First-principles data

arsenic, atomically thin sheet / vdW-DF-cx / average in-plane Young's modulus of the sheet: 38.88 N/m
GeSnF2I2, atomically thin sheet / PBEsol / average in-plane Young's modulus of the sheet: 52.91 N/m
molybdenum(IV) selenide, atomically thin sheet / rVV10 / average in-plane Young's modulus of the sheet: 98.35 N/m
zirconium(IV) selenide, atomically thin sheet / PET-MAD-S 1.6 (machine-learned potential) / average in-plane Young's modulus of the sheet: 66.31 N/m
germanium(II) sulfide, atomically thin sheet / MACE-MPA-0 (machine-learned potential) / average in-plane Young's modulus of the sheet: 23.00 N/m
AuBr, sheet / r2SCAN / average in-plane Young's modulus of the sheet: 12.54 N/m
NiClBr, atomically thin sheet / PBEsol / average in-plane Young's modulus of the sheet: 50.08 N/m / maximum atom-resolved spin moment: 1.371 μB
ReSSe, atomically thin sheet / MACE-MPA-0 (machine-learned potential) / average in-plane Young's modulus of the sheet: 33.81 N/m
ZrSeTe, atomically thin sheet / PET-OMat-S (machine-learned potential) / average in-plane Young's modulus of the sheet: 29.69 N/m
MnPTe3, atomically thin sheet / PET-OMat-S (machine-learned potential) / average in-plane Young's modulus of the sheet: 34.95 N/m
HfTiSeSTe2, sheet / PBEsol / average in-plane Young's modulus of the sheet: 47.71 N/m
aluminium monosulfide, atomically thin sheet / LDA / average in-plane Young's modulus of the sheet: 38.86 N/m
lead monoselenide, atomically thin sheet / PET-MAD-S 1.6 (machine-learned potential) / average in-plane Young's modulus of the sheet: 41.25 N/m
ordered In0.5Ga0.5Se, atomically thin sheet / PBEsol+D3 / average in-plane Young's modulus of the sheet: 58.72 N/m
copper monoiodide, atomically thin sheet / PBEsol+D3 / average in-plane Young's modulus of the sheet: 30.08 N/m
ordered WS0.5Se1.5, atomically thin sheet / CHGNet 0.3.0 (machine-learned potential) / average in-plane Young's modulus of the sheet: 70.87 N/m
Sn4N4Cl3Br, atomically thin sheet / PET-MAD-S 1.6 (machine-learned potential) / average in-plane Young's modulus of the sheet: 132.1 N/m
GeSb2S4, atomically thin sheet / SevenNet-l3i5 (machine-learned potential) / average in-plane Young's modulus of the sheet: 52.19 N/m
lead monosulfide, atomically thin sheet / vdW-DF2 / average in-plane Young's modulus of the sheet: 48.54 N/m
Sn2SSe, sheet / PBE / average in-plane Young's modulus of the sheet: 29.04 N/m
MoSSe, atomically thin sheet / PBE / average in-plane Young's modulus of the sheet: 112.7 N/m
magnesium titanium trioxide, atomically thin sheet / PET-OMAD-S (machine-learned potential) / average in-plane Young's modulus of the sheet: 101.3 N/m
HfSe2, sheet / PET-OMat-S (machine-learned potential) / average in-plane Young's modulus of the sheet: 64.13 N/m
plumbous chloride, atomically thin sheet / SCAN / average in-plane Young's modulus of the sheet: 9.84 N/m
gallium monoselenide, atomically thin sheet / PBE+D3 / average in-plane Young's modulus of the sheet: 67.40 N/m
HfSSe, atomically thin sheet / PBEsol / average in-plane Young's modulus of the sheet: 75.35 N/m
SnBi2Se2Te2, atomically thin sheet / rVV10 / average in-plane Young's modulus of the sheet: 68.43 N/m
tungsten(IV) sulfide, atomically thin sheet / PBE / average in-plane Young's modulus of the sheet: 138.1 N/m
SnSSe, atomically thin sheet / PET-MAD-S 1.6 (machine-learned potential) / average in-plane Young's modulus of the sheet: 61.28 N/m
ordered GaTe0.5Se0.5, atomically thin sheet / PET-OMAD-S (machine-learned potential) / average in-plane Young's modulus of the sheet: 59.38 N/m
gallium germanium telluride, atomically thin sheet / LDA / average in-plane Young's modulus of the sheet: 105.5 N/m
moly disulfide, atomically thin sheet / PBE / average in-plane Young's modulus of the sheet: 124.5 N/m